Calculated properties

Within HSE06+D3, an atomically thin sheet of WSTe (Pmma, #51) (3 layers) is found to have a theoretical electronic band gap of 1.49 eV.
The (100) surface of Mg2AgAlSe4 (I-42m) (8.9 Å film) was studied in PBEsol, where its theoretical electronic band gap equals 1.24 eV.
Within r2SCAN+rVV10, a slab cut parallel to the (010) plane of TiSi (about 8 Å thick, with Hf for the outermost Ti) is found to have a theoretical electronic band gap of 0.00 eV.
Within HSE12s, the (010) facet of In₄GaTe₅ (Immm, #71) (9.2 Å film) is found to have a theoretical electronic band gap of 0.00 eV.
Within optB86b-vdW, the (010) surface of GaAl2P2Sb (Cm) (6.0 Å film) is found to have a theoretical electronic band gap of 0.40 eV.
Within PBEsol+DMFT, the (110) facet of Cs₃CoH₆ (Fm3̄m, #225) (12.4 Å film) is found to have a theoretical electronic band gap of 1.06 eV.
Within HSE06, the (010) surface of ScZr5N6 (C2/m) (9.6 Å film) is found to have a theoretical electronic band gap of 0.00 eV.
Within HSE06, EuRu₂As₂ (I4/mmm, #139) is found to have a theoretical electronic band gap of 0.00 eV.